Computed values

crystal	space group	case	method	remark	result
In4BP5	I-4m2	-	GFN1-xTB (tight binding)	-	minimum optical phonon frequency ω_min at the Γ point (imaginary modes negative) 31.11 1/cm
Y4SiPTeSe	Imma	C2/m order with 100% unlike pairs	r2SCAN+SOC	doubtful: it includes the strain energy of another functional's geometry	formation energy per atom -1.61 eV atom⁻¹
Cd3Mg3S2Te4	Pm	-	r2SCAN	-	formation energy per atom -0.89 eV atom⁻¹
BiCrCl6	C2	spins 120° spiral	LDA+U	-	net magnetization 0.00 μ_B/atom
ordered Sn0.5Ge0.5Pb2	Cm	-	r2SCAN	-	unit-cell parameter a 15.69 Å; cell parameter along the b axis 4.700 Å; unit cell dimension c 6.726 Å; crystal density 7.563 g cm⁻³; average nearest-neighbor distance ⟨d_NN⟩ 2.786 Å; lattice angle β of the conventional cell 115.4 deg
Ba5V5O14	P-3m1	-	PBEsol	doubtful	cell volume per atom 14.0 Å^3/atom
ordered Mg0.5Cd0.5S0.75Se0.25	Cmm2	-	r2SCAN	-	minimum optical phonon frequency ω_min at the Γ point (imaginary modes negative) 55.25 1/cm
Sc3Pd2Ga4	P-6	-	PBEsol	-	cell volume per atom 16.9 Å^3/atom
ordered CdS0.25Se0.5Te0.25	I-42m	-	AM05	-	directionally averaged hole effective mass (harmonic mean) 0.190 m_0; G_Hill 14.63 GPa; polycrystalline Young's modulus (Hill) 40.14 GPa; elastic stiffness constant C11 63.43 GPa; elastic stiffness constant C12 46.48 GPa
Cu3NbS3Se	R3m	-	PBEsol	-	directionally averaged hole effective mass (harmonic mean) 0.678 m_0
HgScAlSe2Te2	C2	on the lattice of HgAlGaSe2Te2	HSE06	-	average nearest-neighbor distance ⟨d_NN⟩ 2.526 Å; Sc-site bond length averaged over the 4 nearest neighbours 2.670 Å
In7As3Bi4	R3m	-	r2SCAN	-	formation energy per atom -0.16 eV atom⁻¹